First-principles data

- Hf2Co6B, slab cut parallel to the (111) plane, thickness t ≈ 9 Å (ordered-cell indices), Fe substitution at the outermost Co sites: GGA-PBEsol calculated band gap 0.00 eV
- Mn2Fe4CoNi4Pd [Pmm2]: HSE06 calculated band gap 0.00 eV
- MoCuAl4 [I4/mmm, tetragonal], neutral vacant molybdenum site (Va_Mo), 24-atom simulation cell, with respect to the elemental phases: SevenNet-0 (machine-learned potential) (remark: doubtful: it relaxed to a cell whose proportions differ from the given one's by over 8%) formation energy 1.70 eV
- In6TeS2Se3 [Cm, monoclinic], ultrathin sheet, 2 monolayers: r²SCAN+D3(BJ) mean distance to the nearest neighbour 2.603 Å, height between the outermost atoms 14.16 Å, mean spacing of the layers 8.522 Å
- CuSe2Cl [P21/c, monoclinic], ultrathin sheet, 1 ML: HSE06+D3(BJ) calculated band gap 1.81 eV [lab value: bulk CuSe2Cl (P21/c): optical gap = 1.6 eV (single crystal, 298 K, spectral reflectance)]
- bismuth telluride (Bi2Te3) [R3m, rhombohedral], ultrathin sheet, 1 ML: HLE17 (remark: doubtful) hole mass (harmonic mean over directions) 0.696 m_e
- B2 VRu [Pm-3m, cubic], calcium-on-vanadium substitution (Ca_V), with 6.25% calcium: HSE06 density of states within about 0.4 eV of the Fermi level 0.855 states/eV per atom
- ZnSeF [C2, monoclinic]: LDA calculated smallest direct gap 1.754 eV
- Pd8SbSe2 [C2/m], (100) surface, 13.9 Å film: HSE06 (remark: doubtful: the k-mesh, or the interpolation on it, may be too coarse) work function 4.81 eV
- Fr3OI [P63/mmc]: GGA-PBEsol (remark: without LO-TO splitting) highest zone-center phonon 297 cm-1
- TaFeGe (10-10) surface [P-62m, hexagonal], film 5.4 angstroms in thickness: GGA-PBEsol magnetic moment 0.38 μB/atom
- Sr2PtNSb [P4/mmm, tetragonal], indium-on-antimony substitution (In_Sb), on 1 of 6 sublattice sites: GGA-PBEsol substitution energy 1.23 eV